Calculated properties

According to PBE+D3(BJ), an atomically thin sheet of BiSbSe3 [R3m] (2 layers) (remark: doubtful) has an electron affinity of 4.96 eV.

At the DFT (PBE) level, La2SO6(001) [C2/c] (8.1 Å film) shows an electron affinity of 1.12 eV.

At the HSE06 hybrid DFT level, the (11-20) surface of Ga3P2Sb [P3m1] (6.0 Å film) shows an electron affinity of 4.71 eV.

At the HSEsol level, a (101)-oriented slab of Sc2BiO4Br (about 7 Å thick (on the ordered crystal's own axes)) shows an electron affinity of 2.18 eV.